Simulation summary

| compound | theory | remark | valence offset (film less substrate) [eV] | conduction offset (film less substrate) [eV] | observed |
|---|---|---|---|---|---|
| Pm-3m BaZrO3(110) on I-42d CdSnAs2(110) | r2SCAN+rVV10 with HSE06 band edges | - | -3.12 | 1.36 | - |
| In₄Sn₃O₁₂(001) deposited on Na₂Se(111) | r2SCAN+rVV10 with HSE06 band edges | - | -1.42 | -1.59 | - |
| Cu₂ZnSiTe₄(001) deposited on Sb₂Se₃(100) | r2SCAN+rVV10 with HSE06 band edges | - | 1.11 | 0.645 | - |
| LaOS(110) deposited on LiO(10-10) | r2SCAN+rVV10 with HSE06 band edges | - | 1.79 | -0.0612 | - |
| Ca₄Sb₂O(001) deposited on CdO(100) | r2SCAN+rVV10 with HSE06 band edges | - | 1.62 | 2.10 | - |
| Bi₂O₂S(110) deposited on GaSe(0001) [P6₃/mmc] | r2SCAN+rVV10 with HSE06 band edges | - | 0.265 | -0.192 | - |
| Te(10-10) deposited on WSe₂(0001) | r2SCAN+rVV10 with HSE06 band edges | - | 0.486 | -0.518 | - |
| t-HfO₂(100) deposited on GdNbO₄(010) | r2SCAN+rVV10 with HSE06 band edges | 4f levels left out | 0.908 | 2.03 | - |
| Sr₃GeO(010) deposited on TaON(100) | r2SCAN+rVV10 with HSE06 band edges | - | 2.85 | 0.435 | - |
| BeSe(110) deposited on Ge(111) | r2SCAN+rVV10 with HSE06 band edges | - | -1.68 | 0.989 | - |
| Sm₂O₂Se(01-11) deposited on AlInN₂(100) [wurtzite (11-20)] | r2SCAN+rVV10 with HSE06 band edges | 4f levels left out | 0.361 | 0.818 | - |
| Ag₂O₃(010) deposited on BaSnO₃(110) | r2SCAN+rVV10 with HSE06 band edges | - | 0.422 | -0.462 | - |
| trigonal SiO₂(10-10) deposited on ZnPdF₆(01-12) | r2SCAN+rVV10 with HSE06 band edges | - | 0.185 | 4.15 | - |
| cubic CdSe(110) deposited on cubic GeTe(100) | r2SCAN+rVV10 with HSE06 band edges | - | -1.56 | -0.446 | - |
| BP(100) deposited on Ba₂ZnBi₂(010) | r2SCAN+rVV10 with HSE06 band edges | - | -1.06 | 0.859 | - |
| Xe(111) deposited on Sb₂TeSe₂(0001) | r2SCAN+rVV10 with HSE06 band edges | - | -3.04 | 3.42 | - |
| Sb₂S₃(100) deposited on MoO₃(100) | r2SCAN+rVV10 with HSE06 band edges | - | 2.87 | 1.45 | - |
| P-4m2 CdZnTe2(001) [zincblende (100)] on P4/nmm NdOCl(001) | r2SCAN+rVV10 with HSE06 band edges | 4f levels left out | 3.04 | -1.37 | - |
| P4/nmm PrOI(001) on R-3m RbNdS2(10-11), fit 2 | r2SCAN+rVV10 with HSE06 band edges | 4f levels left out | -1.33 | -0.0841 | - |
| SrSiO₃(100) deposited on K₂S(110), coincidence cell 2 | r2SCAN+rVV10 with HSE06 band edges | - | -2.46 | 0.638 | - |
| hexagonal Si₃N₄(0001) deposited on Si(111) | r2SCAN+rVV10 with HSE06 band edges | - | -1.97 | 2.71 | the interface of Si with Si3N4 (amorphous): valence band offset 1.95 eV (in size, film, (001) face, face is that of the Si substrate), conduction band offset 2 eV (Si3N4's edge is the higher, film, high-field injection and XPS) |
| SiS₂(010) deposited on CsF(100) | r2SCAN+rVV10 with HSE06 band edges | - | 0.0125 | -3.46 | - |
| NaYS₂(0001) deposited on TbPO₄(100) | r2SCAN+rVV10 with HSE06 band edges | 4f levels left out | 4.20 | -0.524 | - |
| monoclinic Al₂O₃(100) deposited on Al₄CO₄(010) | r2SCAN+rVV10 with HSE06 band edges | - | -0.149 | 1.28 | - |